We ran MS1 on MoSSe in R3m, #160 and found that its conduction-band effective mass is 0.63 mₑ.
When a neutral Fe antisite on the Ag site (site 2 of 2) in FeAg₂ZnO₄ (iron silver zinc oxide) in P2/m, #10 (32-atom supercell, referenced to the pure elements) is calculated with HSE06 (remark: doubtful: it includes the strain energy of another functional's geometry), the energy of formation is -2.15 eV.
We ran r²SCAN+D3(BJ) on a Ru atom occupying a Zr lattice site in monoclinic ZrO₂ (site fraction 1/8) and found that its total spin magnetic moment of the cell is 2 μ_B and its maximum local spin moment is 1.246 μ_B.
When Sr substituting for Y (site 2 of 2) in YInO3 in P63cm (1 in 6) is calculated with DD-RSH-CAM, the theoretical ε(lowest unoccupied) − ε(highest occupied) is 0.000 eV, the total spin magnetic moment of the cell is 1 μ_B and the maximum local spin moment is 0.134 μ_B.
We ran PBEsol on intermetallic FeCoNi₅Pt in Immm, #71 and found that its net magnetization is 1.01 μ_B/atom.
When CdHgSeTe (11-20) in R3m, #160 (4.5 Å slab) is calculated with PBEsol, the ionization energy is 5.34 eV.
When the neutral Pt vacancy (next to 4 Au and 8 Pt) in intermetallic Pt₄NiAu in P4/mmm, #123 (24 atoms per supercell) is calculated with r2SCAN, the average nearest-neighbor outward relaxation at the defect site is -0.037 Å and the maximum host-atom displacement is 0.064 Å.
We ran PBEsol on a neutral native Sr interstitial in intermetallic Sr₂Au in Pnnm, #58 (supercell size: 24 atoms, chemical potential limit: Au-rich) and found that its energy of formation is 1.40 eV.
We ran r²SCAN+rVV10 on the (10-10) facet of Ni₂Zn₂Ge (nickel zinc germanide) in P-3m1, #164 (3.4 Å slab) and found that its workfunction is 4.50 eV.
We ran HSE06 on Hf₄AuZnN₂ (hafnium gold zinc nitride) in P-6m2, #187 and found that its near-Fermi-level density of states (DOS, window half-width ≈ 0.2 eV) is 0.330 states/eV per atom.
We ran PBEsol+DMFT on the neutral O vacancy (site 1 of 3) in CaCoS₂O₈ in C2/m, #12 (36 atoms per supercell) and found that its largest long-lived d-shell local moment in the paramagnetic state is 2.890 μ_B and its largest instantaneous d-electron local moment is 2.910 μ_B.
We ran PET-OMat-S+D3(BJ) (machine-learned potential) on Sc₂In₂GaN₅ (scandium indium gallium nitride) in R3m, #160 and found that its heat of formation is -0.81 eV atom⁻¹.